Computed values

scalar-relativistic MP2 run on isolated neutral Mo–Os atom pair, lowest-lying state found, central collision (b = 0), energy in the centre-of-mass frame (remark: not checked against measurements; lacks spin-orbit coupling, which matters here; less sure, as one determinant describes the pair poorly; far from CCSD(T), as second order isn't enough) finished: turning-point distance for a collision energy of 1 eV = 1.589 angstrom, turning-point distance for a collision energy of 3 eV = 1.560 angstrom
scalar-relativistic PBE0 run on isolated neutral Se–Pt atom pair, lowest-lying state found, central collision (b = 0), energy in the centre-of-mass frame (remark: not checked against measurements) finished: turning-point distance for a collision energy of 300 eV = 0.927 angstrom, turning-point distance for a collision energy of 1000 eV = 0.686 angstrom, turning-point distance for a collision energy of 3000 eV = 0.507 angstrom
scalar-relativistic CCSD(T) run on isolated neutral Si–Sc atom pair, lowest-lying state found, central collision (b = 0), energy in the centre-of-mass frame (remark: not checked against measurements) finished: turning-point distance for a collision energy of 1 eV = 1.827 angstrom, turning-point distance for a collision energy of 3 eV = 1.691 angstrom, turning-point distance for a collision energy of 10 eV = 1.453 angstrom, turning-point distance for a collision energy of 30 eV = 1.204 angstrom, turning-point distance for a collision energy of 100 eV = 0.939 angstrom, turning-point distance for a collision energy of 300 eV = 0.668 angstrom
scalar-relativistic ωB97M-V run on isolated neutral Ar–Ge atom pair, lowest-lying state found, central collision (b = 0), energy in the centre-of-mass frame (remark: not checked against measurements) finished: turning-point distance for a collision energy of 1 eV = 2.176 angstrom, turning-point distance for a collision energy of 3 eV = 1.897 angstrom, turning-point distance for a collision energy of 10 eV = 1.583 angstrom, turning-point distance for a collision energy of 30 eV = 1.305 angstrom, turning-point distance for a collision energy of 100 eV = 1.002 angstrom, turning-point distance for a collision energy of 300 eV = 0.736 angstrom
scalar-relativistic CCSD(T) run on isolated neutral Sb–Au atom pair, lowest-lying state found, central collision (b = 0), energy in the centre-of-mass frame (remark: not checked against measurements) finished: turning-point distance for a collision energy of 1 eV = 2.002 angstrom, turning-point distance for a collision energy of 3 eV = 1.914 angstrom, turning-point distance for a collision energy of 10 eV = 1.747 angstrom, turning-point distance for a collision energy of 30 eV = 1.537 angstrom, turning-point distance for a collision energy of 100 eV = 1.277 angstrom, turning-point distance for a collision energy of 300 eV = 1.025 angstrom
scalar-relativistic MP2 run on isolated neutral Ar–Tl atom pair, lowest-lying state found, central collision (b = 0), energy in the centre-of-mass frame (remark: not checked against measurements; lacks spin-orbit coupling, which matters here) finished: turning-point distance for a collision energy of 1 eV = 2.435 angstrom, turning-point distance for a collision energy of 3 eV = 2.130 angstrom, turning-point distance for a collision energy of 10 eV = 1.780 angstrom, turning-point distance for a collision energy of 30 eV = 1.466 angstrom, turning-point distance for a collision energy of 100 eV = 1.138 angstrom
scalar-relativistic Hartree-Fock run on isolated neutral Br–Cd atom pair, lowest-lying state found, central collision (b = 0), energy in the centre-of-mass frame (remark: not checked against measurements) finished: turning-point distance for a collision energy of 1 eV = 2.006 angstrom, turning-point distance for a collision energy of 3 eV = 1.890 angstrom, turning-point distance for a collision energy of 10 eV = 1.681 angstrom, turning-point distance for a collision energy of 30 eV = 1.434 angstrom, turning-point distance for a collision energy of 100 eV = 1.147 angstrom, turning-point distance for a collision energy of 300 eV = 0.910 angstrom
scalar-relativistic LDA run on an isolated pair of neutral In and Os atoms, lowest electronic state found, head-on collision, by centre-of-mass energy (remark: not checked against measurements) finished: turning-point distance for a collision energy of 300 eV = 0.984 angstrom, turning-point distance for a collision energy of 1000 eV = 0.743 angstrom, turning-point distance for a collision energy of 3000 eV = 0.548 angstrom
scalar-relativistic MP2 run on isolated neutral Rb–Lu atom pair, lowest-lying state found, central collision (b = 0), energy in the centre-of-mass frame (remark: not checked against measurements) finished: turning-point distance for a collision energy of 1000 eV = 0.683 angstrom, turning-point distance for a collision energy of 3000 eV = 0.505 angstrom
scalar-relativistic MP2 run on isolated neutral Li–Se atom pair, lowest-lying state found, central collision (b = 0), energy in the centre-of-mass frame (remark: not checked against measurements) finished: turning-point distance for a collision energy of 1 eV = 1.540 angstrom, turning-point distance for a collision energy of 3 eV = 1.428 angstrom, turning-point distance for a collision energy of 10 eV = 1.209 angstrom, turning-point distance for a collision energy of 30 eV = 0.935 angstrom, turning-point distance for a collision energy of 100 eV = 0.667 angstrom, turning-point distance for a collision energy of 300 eV = 0.4674 angstrom
scalar-relativistic r²SCAN run on isolated neutral Ge–Mo atom pair, lowest-lying state found, central collision (b = 0), energy in the centre-of-mass frame (remark: not checked against measurements) finished: turning-point distance for a collision energy of 1000 eV = 0.617 angstrom, turning-point distance for a collision energy of 3000 eV = 0.4417 angstrom
scalar-relativistic PBE0 run on isolated neutral Fe–As atom pair, lowest-lying state found, central collision (b = 0), energy in the centre-of-mass frame (remark: not checked against measurements) finished: turning-point distance for a collision energy of 1000 eV = 0.549 angstrom, turning-point distance for a collision energy of 3000 eV = 0.3865 angstrom
scalar-relativistic r²SCAN run on isolated neutral Ti–Ba atom pair, lowest-lying state found, central collision (b = 0), energy in the centre-of-mass frame (remark: not checked against measurements) finished: turning-point distance for a collision energy of 300 eV = 0.869 angstrom, turning-point distance for a collision energy of 1000 eV = 0.613 angstrom, turning-point distance for a collision energy of 3000 eV = 0.4332 angstrom
scalar-relativistic Hartree-Fock run on isolated neutral Be–Sc atom pair, lowest-lying state found, central collision (b = 0), energy in the centre-of-mass frame (remark: not checked against measurements) finished: turning-point distance for a collision energy of 1 eV = 2.144 angstrom, turning-point distance for a collision energy of 3 eV = 1.733 angstrom, turning-point distance for a collision energy of 10 eV = 1.281 angstrom, turning-point distance for a collision energy of 30 eV = 0.967 angstrom, turning-point distance for a collision energy of 100 eV = 0.698 angstrom, turning-point distance for a collision energy of 300 eV = 0.4625 angstrom
scalar-relativistic CCSD(T) run on isolated neutral Mn–Co atom pair, lowest-lying state found, central collision (b = 0), energy in the centre-of-mass frame (remark: not checked against measurements; less sure, as one determinant describes the pair poorly) finished: turning-point distance for a collision energy of 1 eV = 1.906 angstrom, turning-point distance for a collision energy of 3 eV = 1.618 angstrom, turning-point distance for a collision energy of 10 eV = 1.353 angstrom
scalar-relativistic CCSD(T) run on isolated neutral B–Cl atom pair, lowest-lying state found, central collision (b = 0), energy in the centre-of-mass frame (remark: not checked against measurements) finished: turning-point distance for a collision energy of 1000 eV = 0.2895 angstrom, turning-point distance for a collision energy of 3000 eV = 0.1617 angstrom